Simulation summary

| formula | symmetry | case | method | remark | isotropic ²⁷Al hyperfine coupling a [MHz] | axial ²⁷Al hyperfine coupling b (A∥ = a + 2b) [MHz] |
|---|---|---|---|---|---|---|
| α-Al2O3 | R-3c, rhombohedral | interstitial Mo atom, charge +2, spin 1, about S6 symmetry, nucleus: Al with 6 O at 1.82 to 2.00 Å, 3.71 Å from the atom with the most spin, mean of 6 alike | DD-PBE0 on HSE06 geometries | the isotropic part lacks core polarization | 3.21 | 0.56 |
| AlN | - | Li-on-Al substitution, charge +1, spin 3/2, about C3v symmetry, nucleus: Al with 4 N at 1.87 to 1.91 Å, 3.14 Å from the atom with the most spin, mean of 3 alike | DD-PBE0 on HSE06 geometries | the isotropic part lacks core polarization | -2.24 | 0.34 |